crystal; symmetry; system; method; result
ZnO0.933S0.067; P63mc; random alloy; r²SCAN; "mixing energy per atom (ΔE_mix) 23.4 meV atom⁻¹; regular-solution coefficient of the mixing energy 0.753 eV per shared site; D_calc 5.61 g/cm3; (V − V_Vegard)/V_Vegard -0.3 %"
Sr1.3Ba0.7CuO3; Immm, #71; statistically disordered mixed crystal; r²SCAN; "mixing energy per atom (ΔE_mix) 16.6 meV atom⁻¹; regular-solution coefficient of the mixing energy 0.219 eV per shared site; net spin magnetic moment per atom 0.00 μ_B/atom; D_calc 5.79 g/cm3; (V − V_Vegard)/V_Vegard 0.3 %"
MoTe0.727S1.273; R3m, #160; statistically disordered mixed crystal; r2SCAN+rVV10; "mixing energy per atom (ΔE_mix) 26.5 meV atom⁻¹; regular-solution coefficient of the mixing energy 0.172 eV per shared site; D_calc 5.90 g/cm3; (V − V_Vegard)/V_Vegard 4.4 %"
Ge0.743Sr0.257Te; Fm-3m; random alloy; r2SCAN+rVV10; "mixing energy per atom (ΔE_mix) 59.8 meV atom⁻¹; regular-solution coefficient of the mixing energy 0.627 eV per shared site; D_calc 5.57 g/cm3; (V − V_Vegard)/V_Vegard 5.9 %"
Ru0.75Co0.25; P63/mmc; random alloy; r²SCAN; "mixing energy per atom (ΔE_mix) 110.8 meV atom⁻¹; regular-solution coefficient of the mixing energy 0.591 eV per shared site; net spin magnetic moment per atom 0.38 μ_B/atom; D_calc 11.67 g/cm3; (V − V_Vegard)/V_Vegard 1.2 %"
W0.238Mo0.762S2; P63/mmc; random alloy; r2SCAN+rVV10; "mixing energy per atom (ΔE_mix) -1.1 meV atom⁻¹; regular-solution coefficient of the mixing energy -0.019 eV per shared site; D_calc 5.54 g/cm3; (V − V_Vegard)/V_Vegard 0.0 %"
Ni1.5Mo0.5B; I4/mcm, #140; statistically disordered mixed crystal; r²SCAN; "mixing energy per atom (ΔE_mix) 110.9 meV atom⁻¹; regular-solution coefficient of the mixing energy 0.887 eV per shared site; D_calc 8.48 g/cm3; (V − V_Vegard)/V_Vegard 2.5 %"
YMgAl0.238Zn0.762; P-62m, #189; statistically disordered mixed crystal; r²SCAN; "mixing energy per atom (ΔE_mix) 7.0 meV atom⁻¹; regular-solution coefficient of the mixing energy 0.116 eV per shared site; D_calc 4.09 g/cm3; (V − V_Vegard)/V_Vegard 0.0 %"
LaPt1.5Ru0.5; Fd-3m, #227; statistically disordered mixed crystal; r²SCAN; "mixing energy per atom (ΔE_mix) -39.1 meV atom⁻¹; regular-solution coefficient of the mixing energy -0.313 eV per shared site; net spin magnetic moment per atom 0.00 μ_B/atom; D_calc 13.6 g/cm3; (V − V_Vegard)/V_Vegard -0.4 %"
Ca0.5Ni0.5Nb2O6; Pbcn, #60; statistically disordered mixed crystal; r2SCAN+U; "mixing energy per atom (ΔE_mix) 19.3 meV atom⁻¹; regular-solution coefficient of the mixing energy 0.696 eV per shared site; net spin magnetic moment per atom 0.11 μ_B/atom; D_calc 5.10 g/cm3; (V − V_Vegard)/V_Vegard 0.8 %"
Sn0.881Ti0.119O2; P42/mnm; random alloy; r²SCAN; "mixing energy per atom (ΔE_mix) 11.8 meV atom⁻¹; regular-solution coefficient of the mixing energy 0.336 eV per shared site; D_calc 6.62 g/cm3; (V − V_Vegard)/V_Vegard 0.1 %"
Zr0.359Ti0.641S2; P-3m1, #164; statistically disordered mixed crystal; r2SCAN+rVV10; "mixing energy per atom (ΔE_mix) 18.2 meV atom⁻¹; regular-solution coefficient of the mixing energy 0.237 eV per shared site; D_calc 3.43 g/cm3; (V − V_Vegard)/V_Vegard 0.4 %"
V0.75Sc0.25Ni2Sn; Fm-3m, #225; statistically disordered mixed crystal; r²SCAN; "mixing energy per atom (ΔE_mix) -14.5 meV atom⁻¹; regular-solution coefficient of the mixing energy -0.310 eV per shared site; D_calc 8.49 g/cm3; (V − V_Vegard)/V_Vegard 0.0 %"
CuSc0.5Al0.5O2; P6_3/mmc, #194; statistically disordered mixed crystal; r²SCAN; "mixing energy per atom (ΔE_mix) 44.6 meV atom⁻¹; regular-solution coefficient of the mixing energy 0.714 eV per shared site; D_calc 4.84 g/cm3; (V − V_Vegard)/V_Vegard 0.1 %"
TiSe1.524Te0.476; P-3m1, #164; statistically disordered mixed crystal; r2SCAN+rVV10; "mixing energy per atom (ΔE_mix) 7.3 meV atom⁻¹; regular-solution coefficient of the mixing energy 0.060 eV per shared site; D_calc 5.38 g/cm3; (V − V_Vegard)/V_Vegard 1.3 %"
AgGa0.5In0.5Te2; I-42d, #122; statistically disordered mixed crystal; r2SCAN+rVV10; "mixing energy per atom (ΔE_mix) 3.0 meV atom⁻¹; regular-solution coefficient of the mixing energy 0.048 eV per shared site; D_calc 5.95 g/cm3; (V − V_Vegard)/V_Vegard 0.0 %"